Computed values

SevenNet-0 (machine-learned potential) gives Al$_2$BBiO$_6$ in C2, #5 (remark: doubtful: the cell and its end members may not have kept one structure) an energy of mixing from BiB3O6 and BiAl3O6 in the C2 structure of 26.85 meV/atom.